Computed values

RhAg3Zn4 in P4/mmm, (110) surface, 6.5 Å film
functional: r²SCAN+D3(BJ)-ATM
electron work function: 4.53 eV

BiPt$_2$Y$_2$ in P4/mbm, #127, (100) surface plane, 7.9 Å film
functional: HSE
electron work function: 3.37 eV

Ir$_5$V in Cmmm, #65, (100) surface plane, 7.6 Å film
functional: rMS-RPBEl
electron work function: 5.11 eV

GaIrV in P$\bar{6}$2m, #189, (10$\bar{1}$0) surface plane, 12.4 Å film
functional: HSE
electron work function: 4.51 eV

Ni2Cu in I41/amd, (001) surface, 10.5 Å film
functional: r²SCAN
electron work function: 4.84 eV

Ag$_4$Cu$_3$ in C2/m, #12, (001) surface plane, 7.5 Å film
functional: HISS
electron work function: 3.94 eV

Zr5RuFe4 in P4/mmm, (101) surface, 12.4 Å film
functional: HSE
remark: doubtful
electron work function: 3.68 eV

Al$_3$Ir$_2$PdZr$_3$ in P$\bar{6}$2m, #189, (10$\bar{1}$0) surface plane, 12.3 Å film
functional: r²SCAN+SOC
electron work function: 3.97 eV

Au3Cu2 in Immm, (001) surface, 7.5 Å film
functional: TM
electron work function: 4.84 eV

AlAs$_3$In$_2$ in P$\bar{3}$m1, #164, (10$\bar{1}$0) surface plane, 6.8 Å film
functional: HSE
electron work function: 4.27 eV

WSiC2 in R3m, (11-20) surface, 7.7 Å film
functional: r²SCAN
electron work function: 4.59 eV

TiPd, (100) film, about 11 Å thick, with Au for the outermost Pd
functional: optB88-vdW
electron work function: 4.88 eV

HfIn2 in I41/amd, (001) surface, 20.1 Å film
functional: r²SCAN
electron work function: 3.88 eV

Ga2AlB2As5 in R3m, (11-20) surface, 5.6 Å film
functional: GGA-PBEsol
remark: doubtful: the cell isn't fully relaxed
electron work function: 5.07 eV

Al$_3$CuRu$_2$ in P4/nmm, #129, (100) surface plane, 8.5 Å film
functional: HSE12s
electron work function: 4.89 eV

LaNi$_2$ScSn$_2$ in P$\bar{3}$m1, #164, (10$\bar{1}$0) surface plane, 7.6 Å film
functional: GGA-PBEsol
electron work function: 4.58 eV

Hf2Co2In in P4/mbm, (100) surface, 10.6 Å film
functional: HSE
electron work function: 3.53 eV

Mg4Cu2Zn in R-3m, (0001) surface, 21.1 Å film
functional: HSE
electron work function: 3.31 eV

AgRh$_2$Sr$_6$ in P$\bar{3}$1m, #162, (11$\bar{2}$0) surface plane, 7.4 Å film
functional: HSE
electron work function: 2.55 eV

Y5CuGa4 in P4/mmm, (110) surface, 9.8 Å film
functional: GGA-PBEsol
electron work function: 3.44 eV

CuPt$_2$Ti in P4/mmm, #123, (110) surface plane, 6.8 Å film
functional: r²SCAN
electron work function: 4.86 eV

Ca4AlSn3 in I4/mcm, (101) surface, 8.0 Å film
functional: HSE
electron work function: 3.30 eV

MgHfSb in P4/nmm, (001) surface, 14.7 Å film
functional: HSE
electron work function: 3.90 eV

V3Ru in Fm-3m, (110) surface, 4.2 Å film
functional: HISS
electron work function: 4.55 eV

As$_2$Ca in Pnma, #62, (001) surface plane, 10.4 Å film
functional: r²SCAN
electron work function: 3.50 eV

Pd3Te2 in Ibam, (010) surface, 10.9 Å film
functional: GGA-PBEsol
electron work function: 4.57 eV

AlAu$_2$MgZn in P3m1, #156, (11$\bar{2}$0) surface plane, 8.9 Å film
functional: GGA-PBEsol
electron work function: 4.37 eV

Mo$_2$Nb$_2$Zr, film with its surfaces parallel to the (001) planes, about 9 Å thick (on the ordered crystal's own axes), with Ta for the outermost Mo
functional: HSE
electron work function: 4.80 eV

As$_2$GaIn$_2$Sb in P$\bar{3}$m1, #164, (10$\bar{1}$0) surface plane, 3.4 Å film
functional: v2-sregTM
electron work function: 4.38 eV

BaGaPd, film with its surfaces parallel to the (110) planes, about 10 Å thick (on the ordered crystal's own axes)
functional: HSE
electron work function: 2.28 eV

Hf5RuRh4, (110) film, about 9 Å thick
functional: HISS
electron work function: 4.21 eV

Ru2GeSn in P4/mmm, (110) surface, 8.7 Å film
functional: r²SCAN
electron work function: 4.67 eV